1. hexagonal Ca$_6$MnN$_5$ in P6$_3$/mcm: DFT-r2SCAN total magnetic moment per atom 0.0 μB per atom
2. monoclinic Sr$_2$GeTe$_2$Se$_2$ in P2$_1$/m: r2SCAN+rVV10 total magnetic moment per atom 0.0 μB per atom
3. orthorhombic HfTa$_2$N$_4$ in Cmcm: DFT-r2SCAN total magnetic moment per atom 0.0 μB per atom
4. rhombohedral Li$_2$Y$_2$Zn$_{15}$ in R$\bar{3}$m: DFT-r2SCAN total magnetic moment per atom 0.0 μB per atom
5. monoclinic PbMgI$_4$ in P2/m: r2SCAN+rVV10 total magnetic moment per atom 0.0 μB per atom
6. orthorhombic Nb$_{12}$InSn$_3$ in Pmmm: DFT-PBEsol total magnetic moment per atom 0.0 μB per atom
7. hexagonal Ti$_3$Mo$_2$Ge$_3$ in P6$_3$/mcm: DFT-r2SCAN total magnetic moment per atom 0.0 μB per atom
8. tetragonal CuAuInGaSe$_4$ in I$\bar{4}$: HSE06+D3 total magnetic moment per atom 0.0 μB per atom
9. cubic BaSrMgTeO$_6$ in F$\bar{4}$3m: DFT-r2SCAN total magnetic moment per atom 0.0 μB per atom
10. monoclinic Ca$_2$BiScO$_6$ in P2$_1$/c: DFT-HSE06 total magnetic moment per atom 0.0 μB per atom
11. tetragonal Y$_4$Co$_3$Ga$_{16}$ in P4/mmm: DFT-r2SCAN total magnetic moment per atom 0.0 μB per atom
12. hexagonal Fe$_6$Ge$_2$B in P$\bar{6}$2m: DFT-r2SCAN total magnetic moment per atom 1.5 μB per atom
13. tetragonal BaMn$_2$Ge$_2$ in I4/mmm: DFT-r2SCAN total magnetic moment per atom 0.0 μB per atom
14. monoclinic TiMo$_2$C$_2$ in C2/c: DFT-r2SCAN total magnetic moment per atom 0.0 μB per atom
15. orthorhombic ordered In$_{0.5}$Al$_{0.5}$N in Pmc2$_1$: r2SCAN+rVV10 total magnetic moment per atom 0.0 μB per atom
16. cubic Zr$_3$AlC$_4$ in Pm$\bar{3}$m: DFT-r2SCAN total magnetic moment per atom 0.0 μB per atom
17. cubic HfPd$_3$ in Pm$\bar{3}$m: DFT-r2SCAN total magnetic moment per atom 0.0 μB per atom
18. monoclinic Sr$_2$ScNbO$_6$ in P2$_1$/c: DFT-HSE06 total magnetic moment per atom 0.0 μB per atom
19. monoclinic Gd$_2$NiPtO$_6$ in P2$_1$/c: DFT-r2SCAN (remark: the magnetic order is undecided) total magnetic moment per atom 1.6 μB per atom
20. ThCr2Si2-type SmCo2Si2: DFT-r2SCAN (remark: 4f moments left out) total magnetic moment per atom 0.0 μB per atom
21. hexagonal YSeF in P6$_3$/mmc: DFT-r2SCAN total magnetic moment per atom 0.0 μB per atom
22. tetragonal Co$_2$BeB$_2$ in P4/mbm: DFT-r2SCAN total magnetic moment per atom 0.4 μB per atom
23. monoclinic Ti$_3$VMo in P2$_1$/m: DFT-r2SCAN total magnetic moment per atom 0.0 μB per atom
24. orthorhombic Ca$_3$Ni$_2$As$_3$ in Cmcm: DFT-r2SCAN total magnetic moment per atom 0.0 μB per atom